Simulation summary

r2SCAN+rVV10 shifted to the HSE06 gap run on C8H14B2F8N2 (P21/c) finished: direct absorption edge (α = 1 μm⁻¹) = 4.59 eV, calculated E_onset − E_g = 0.00 eV, direct absorption edge (α = 10 μm⁻¹) = 4.62 eV, direct absorption coefficient at 589 nm = 0.00 per μm, ideal solar conversion efficiency of a 0.5 micron thick PV cell without phonon-assisted absorption = 0.0 %
r2SCAN+U+rVV10 run on CrSbF10 (P21/c) finished: volume magnetization μ_0M = 0.075 T